Simulation summary

Compound, Symmetry, System, Method, Remark, Result
C18H4Br4N4S4, P-1, -, HSE06+D3(BJ), -, calculated band gap 1.98 eV
Cr3Si-type V3Ni, -, fixed V3Ir cell, DFT (PBEsol), doubtful, largest spin moment on one atom 0.000 μB